Computed values

amorphous Ga-Zn oxide (Ga:Zn = 1:1), O atom (neighbours Ga at 1.92 Å (which has 4 O), Ga at 1.93 Å (4 O), Zn at 2.08 Å (4 O), Ga at 2.18 Å (5 O)), defect-free, quenched sample 3, 1 eV broadening, energy scale calibrated to ZnO's measured peak by r2SCAN with half a core hole (remark: not checked against measurements; a learned potential made the glass) → peak cross-section of the O K-edge absorption (1st of 2 peaks) 1.80 Mb, peak cross-section of the O K-edge absorption (2nd of 2 peaks) 1.56 Mb
O_i near the SiO2/4H-SiC interface, polar (0001) and (000-1) faces, 0.4 Å into the amorphous SiO2 from interface 2, the C face, (000-1), of 4H-SiC against SiO2, bonded to 1 C + 1 Si at charge +1, bonded to 3 Si at charge -2 by HSE06 hybrid DFT (remark: one site in one model; one charge is only metastable; this method missed its lab check; includes rebonding) → vertical level above valence band of 4H-SiC (charge +1 to 0) 0.76 eV, relaxation energy after the vertical transition (charge +1 to 0) 1.87 eV, mass-weighted displacement ΔQ between the charge states (+1/0) 15.3 amu^½ Å
4H-SiC [P6_3mc, hexagonal], Ca-for-Si substitution, 4H polytype, charge +1, spin 3/2, on the quasi-cubic site of Si, about Cs symmetry, nucleus: C with 4 Si at 1.88 to 1.89 Å, 2.86 Å from the atom with the most spin, mean of 2 alike by HSE06 hybrid DFT (remark: a state with opposed spins is lower; the ground state is unsure) → principal ¹³C hyperfine value (smallest in size) 2.72 MHz, principal ¹³C hyperfine value (middle in size) 2.87 MHz, principal ¹³C hyperfine value (largest in size) 8.90 MHz, core-polarization part of the isotropic ¹³C hyperfine coupling -2.11 MHz
OH-terminated β-Ga2O3(010) with 5.8 terminal and 5.8 bridging hydroxyls per nm², Ga atom (in C4H10Ga; bonded to 2 C, and to 2 O of the surface) of the adsorbed product of the step O-H* + GaEt3 → O-GaEt2* + C2H6, adsorption density 0.73 nm⁻² by HSE06 ΔSCF on r2SCAN+rVV10 geometries (remark: not checked against measurements; the product may have lower forms) → core-level Ga 2p3/2 binding-energy shift (relative to Ga bonded to 3 C in gaseous GaEt3) -0.68 eV
decomposition of SiHCl3* to SiHCl2* + Cl* over silicon-terminated tetragonal MoSi2(112) with preadsorbed bromine (6.5 atoms/nm²), 1.24 nm² of surface per periodic cell by r2SCAN+rVV10//rev-vdW-DF2 (remark: the same calculation in rev-vdW-DF2 missed its lab check on clean surfaces' barriers; the layer has a lower arrangement that the search missed; the barrier may be too high, as the path starts above the reactants' lowest state; the surface itself rearranges; counts from the reactant's rearranged layer; the top may be too high, as its layer is in a higher form than the reactant's; it binds differently on the clean surface) → energy of the transition state less that on the clean surface, both relative to the gas 1.71 eV
gaseous Y(NMe2)2(OH), name: bis(dimethylamido)(hydroxo)yttrium by ωB97M-V//ωB97X-D3(BJ) → Y 5s share of the extra electron's orbital in the relaxed anion 42 %, Y 4d share of the extra electron's orbital in the relaxed anion 18 %, share of the extra electron's orbital in the relaxed anion that lies outside the free atoms' occupied shells 35 %, root-mean-square radius of the extra electron's orbital in the relaxed anion 2.9 Å
AlRh [Pm-3m, cubic], W-for-Al substitution by optB86b-vdW on r2SCAN geometries (remark: not checked against measurements) → solution energy (against bulk W and bulk Al) 3.72 eV
Mo((CH3)3CN)(N(CH3)2)2* → Mo(N(CH3)2)2* + (CH3)3CN* at the Si-terminated Mo5Si3(110) surface by optB88-vdW//rev-vdW-DF2 (remark: the same calculation in rev-vdW-DF2 missed its lab check; no saddle was found on the path) → energy of the proposed path's top above the adsorbed reactant 0.43 eV
Ni2Si [Pnma, orthorhombic], vacancy-mediated Bi diffusion, from Bi_Ni plus V_Ni, ground-state pair has Bi moved to the Si sublattice, lattice parameters b < a < c, rich-limit chemical potentials from the elements or vanishing vacancy formation energy, competing compounds neglected by PBEsol on r2SCAN geometries (remark: the same calculation in r2SCAN missed its lab check; an upper bound; diffusion in real samples may be far faster) → activation energy of diffusion with equilibrium vacancies (Ni-rich) 2.00 eV, activation energy of diffusion with equilibrium vacancies (Si-rich) 1.06 eV
aqueous cleavage of the Si-O bond of Si(OH)3-OB(OH)3⁻ (a cluster model of borosilicate glass) by HF with HCl, 3 additional explicit water molecules, 1 M preassociated etchant, associative pathway by r2SCAN-D4/SMD//B3LYP-D4 (remark: this method missed its lab check; in ωB97M-V/SMD it lies below a neighboring minimum, so is no barrier from that side) → Gibbs energy of the second transition state relative to the separated reactants (H transfer, 25 °C) -17.1 kJ/mol, Gibbs energy of the fourth transition state relative to the separated reactants (H transfer, 25 °C) -15.3 kJ/mol
gaseous Mo(CO)3(CNMe), name: tricarbonyl(methyl isocyanide)molybdenum by G0W0@ωB97X-D3(BJ)//ωB97X-D3(BJ) (remark: not checked against measurements) → binding energy of occupied level 13 (counted from the highest, with levels of like energy grouped) 19.0 eV, binding energy of occupied level 14 (counted from the highest, with levels of like energy grouped) 25.4 eV, binding energy of occupied level 15 (counted from the highest, with levels of like energy grouped) 30.2 eV, binding energy of occupied level 16 (counted from the highest, with levels of like energy grouped) 33.0 eV
lead-doped Si3Ge (P-4m2) containing 7.5×10²⁰ cm⁻³ of substitutional Pb_Si (2.08% of that sublattice), ordered alloy, neutral dopant supercell, mm2 site bonded to 2 Si and 2 Ge, cell not relaxed after doping (undoped r2SCAN lattice), no spin-orbit by TASK on r2SCAN geometries (remark: the same calculation in HSE06 missed its lab check; another form is close in energy, and other methods may prefer it) → theoretical change in the band gap on doping (between the host-like band edges) -0.045 eV